Calculated properties

At the revPBE+D3 level, defect chalcopyrite mercury gallium selenide (I-4, No. 82) shows a volume of 25.0 Å3/atom. According to DFT-HSE06, Tl2BiP2S7 (C2/c) has a computed energy band gap of 2.97 eV.